Computed values

Compound	Symmetry	Case	Method	Remark	Result	observed
hexagonal H$_{3}$O$_{3}$Y	-	(0001) face, 8.7 Å film	SCAN	doubtful: it includes the strain energy of another functional's geometry	surface energy 0.8 J m-2	-
RhAsS	Pca21	-	HISS	-	calculated band gap E$_{g}$ 2.4 eV	RhAsS (phase not stated): band gap = 1.2 eV
CdCl$_{6}$IrRb	P312, trigonal	neutral vacant Cl site (VCl), 27-atom cell	DD-RSH-CAM	-	calculated width of the largest electronic gap close to E$_{F}$ 5.137 eV; calculated energy of the lowest unoccupied state relative to the highest occupied state 5.137 eV; total spin moment per cell 1 μ_B; largest single-site spin moment (m$_{max}$) 0.702 μ_B	-
CaPtSi	Pnma, orthorhombic	-	HSE12	-	DOS near E$_{F}$ (about ±0.4 eV) 0.320 states/eV per atom	-
NTaW	P4/nmm, tetragonal	-	DFT-PBEsol	-	DOS near E$_{F}$ (about ±0.4 eV) 0.272 states/eV per atom; G$_{VRH}$ 191.9 GPa; E$_{Hill}$ 485.5 GPa; elastic constant C$_{11}$ 606.2 GPa; elastic constant C$_{12}$ 233.9 GPa; elastic constant C$_{13}$ 206.9 GPa	-
S$_{4}$Sc$_{5}$Si	I4/m, tetragonal	-	HSE12s	-	DOS near E$_{F}$ (about ±0.2 eV) 0.359 states/eV per atom	-
delafossite CuGaO$_{2}$	R$\bar{3}$m, rhombohedral	Mo-for-Cu substitution (MoCu), 25% Mo	vdW-DF-C09	-	total spin moment per cell 4.925 μ_B; largest single-site spin moment (m$_{max}$) 3.507 μ_B	-
BaIr$_{2}$Sn$_{2}$	-	film, in (010) orientation,, about 12 Å thick (on the ordered crystal's own axes)	DFT (LDA)	-	DOS near E$_{F}$ (about ±0.2 eV) 0.541 states/eV per atom	-